{"compound": "gaseous Mo(O)Me", "system": "name: methyloxomolybdenum", "method": "ωB97M-V//ωB97X-D3(BJ)", "remark": "not checked against measurements; a ground state's spin is unsure", "EA_ad [eV]": 1.08, "anion VDE [eV]": 1.08}
{"compound": "cubic LiCu2Si", "space_group": "No. 225", "method": "RPBE", "remark": "not checked against measurements", "ρλ at constant λ [×10⁻¹⁶ Ω m²]": 9.38}
{"compound": "aluminum nitride", "system": "Ru dopant on an Al site, net magnetization 1 μB (q = +2), 0 μB (q = +1)", "method": "HSE", "E(2+/+) - E_VBM [eV]": 0.85, "E_CBM - E(2+/+) [eV]": 4.75}
{"compound": "RuH2(PF3)4* → RuH2(PF3)3* + PF3* on CO-precovered Ru(0001) (5.7 CO/nm²)", "system": "slab cell with a surface area of 1.59 nm²", "method": "rev-vdW-DF2", "remark": "further bonds break past the saddle", "breaking Ru-P bond distance at the TS [angstrom]": 3.15, "magnitude of the imaginary frequency at the transition state in the rigid-slab approximation [cm^-1]": 53, "transition-state net Bader charge of the adsorbate [e]": -0.41, "zero-point vibrational energy correction to the forward reaction barrier [eV]": -0.03}
{"compound": "gas-phase reaction GaI2 → GaI + I", "method": "r2SCAN-D4//PBE0-D3(BJ)", "remark": "not checked against measurements", "BDE at 298 K [kJ/mol]": 120.2}
{"compound": "amorphous 5:1:6 indium-gallium-zinc oxide", "system": "O atom (bonded to 1 In and 3 Zn; 3.71 Å from the defect) at an O vacancy (charge 0; the missing O was bonded to 3 In; nearest metals In at 1.3 Å, In at 2.2 Å, In at 3.0 Å, Zn at 3.3 Å and In at 3.3 Å)", "method": "r²SCAN", "remark": "not checked against measurements; a learned potential made the glass; includes a lasting rearrangement of the glass; with the core hole its sign may differ", "initial-state chemical shift of the O 1s binding energy from its mean in the defect-free film [eV]": 0.42, "initial-state O 1s core-level binding energy shift relative to the same atom in the defect-free structure [eV]": -0.08}
{"compound": "the gas-phase reaction NbO(OMe)3 → NbO(OMe)2 + OMe", "method": "a collision-limit estimate on CCSD(T)//PBE0-D3(BJ)", "remark": "not checked against measurements", "upper-bound log10 k(p→∞) at 200 °C, with k in s⁻¹": -30.2, "upper-bound log10 k(p→∞) at 300 °C, with k in s⁻¹": -21.5, "upper-bound log10 k(p→∞) at 400 °C, with k in s⁻¹": -15.4}
{"compound": "an isolated pair of neutral V and Ge atoms", "system": "lowest electronic state found, relative to the separate atoms", "method": "scalar-relativistic LDA", "remark": "not checked against measurements", "potential energy of interaction with the atoms 1.2 Å apart [eV]": 37.04, "potential energy of interaction with the atoms 1.3 Å apart [eV]": 22.61, "potential energy of interaction with the atoms 1.4 Å apart [eV]": 13.51, "potential energy of interaction with the atoms 1.5 Å apart [eV]": 7.497, "potential energy of interaction with the atoms 1.6 Å apart [eV]": 3.427, "potential energy of interaction with the atoms 1.8 Å apart [eV]": -0.839}
{"compound": "fluorinated rutile SnO2 (110) facet with 9.3 × 10¹⁴ F atoms/cm²", "system": "reaction Sn(CH3)3* + F* + CH4(g) → Sn(CH3)4* + HF(g) at a top Sn atom (originally bonded to 5 O and 1 F), 1.29 nm² slab cell", "method": "ωB97M-V//r2SCAN+rVV10", "remark": "not checked against measurements; a state may be metastable; sensitive to the slab's thickness; the last uptake includes an O atom's return to its site", "reaction energy for uptake of the ligand [eV]": 2.77}
{"compound": "corundum-type gallium oxide", "system": "Ta dopant on a Ga site, q = +2", "method": "GGA-PBEsol", "minimum principal value of the onsite force-constant tensor Φ_ii of the tantalum atom [eV/Å²]": 29.4, "on-site IFC of Ta (intermediate axis) [eV/Å²]": 34.5, "on-site spring constant k_max of tantalum in the direction of greatest stiffness [eV/Å²]": 34.5}
{"compound": "2H-WSe2", "space_group": "P63/mmc", "system": "O on Se's site next to O on Se's site, 2H polytype, at the measured lattice, charge 0, atom: O with 3 W at 2.07 Å and 1 O at 2.35 Å, part of the defect", "method": "r²SCAN", "ground-state Bader charge of O [e]": -1.08}
{"compound": "gaseous PI⁻", "system": "doublet, anion of: phosphorus monoiodide", "method": "ωB97X-D3(BJ)", "E_ZPE [eV]": 0.020, "harmonic vibrational wavenumber [cm^-1]": 317}
{"compound": "the gas-phase dissociation HfCp(OH)3 → HfCp(OH)2 + OH", "method": "r2SCAN-D4//ωB97X-D3(BJ)", "remark": "not checked against measurements", "D_0 [eV]": 5.24}
{"compound": "a single Pt adatom on Pd(111)", "method": "GGA-PBEsol", "d_min(adatom–Pd) at the lowest-energy adsorption site [angstrom]": 2.52, "adatom z coordinate at its ground-state site, with the clean surface's topmost atom at z = 0 [angstrom]": 1.87, "Bader charge q in the most favorable site [e]": -0.13, "adatom spin moment magnitude (Hirshfeld) at the preferred adsorption site [μB]": 0.00, "energy of the hcp hollow relative to the fcc hollow [eV]": 0.136}
{"compound": "3C-silicon carbide", "space_group": "No. 216", "system": "Ga dopant on a Si site, net charge -1 per defect, number density 1 x 10^20/cm^3, scattering by free charge carriers excluded", "method": "r2SCAN + T-matrix and Boltzmann transport", "remark": "this method missed its lab check on dopants that give free carriers", "average defect scattering rate of 2 THz phonons from mass contrast alone [ns⁻¹]": 0.16, "average defect scattering rate of 3 THz phonons from mass contrast alone [ns⁻¹]": 1.0, "average defect scattering rate of 4 THz phonons from mass contrast alone [ns⁻¹]": 4.7, "average defect scattering rate of 6 THz phonons from mass contrast alone [ns⁻¹]": 82, "average defect scattering rate of 8 THz phonons from mass contrast alone [ns⁻¹]": 120, "average defect scattering rate of 12 THz phonons from mass contrast alone [ns⁻¹]": 49}
{"compound": "non-crystalline InGaZnO4", "system": "Ga atom (bonded to 5 O; 3.64 Å from the defect) at an O vacancy holding one H (charge +1; as H on metal; the missing O was bonded to 1 In, 1 Ga and 1 Zn; nearest metals Ga at 1.8 Å, Zn at 2.1 Å, In at 2.4 Å, Zn at 3.0 Å and Ga at 3.5 Å)", "method": "r²SCAN", "remark": "such values missed their lab check; a learned potential made the glass; includes a lasting rearrangement of the glass", "NQCC C_Q for Ga-71 [MHz]": -13.4, "quadrupolar asymmetry parameter η_Q": 0.07}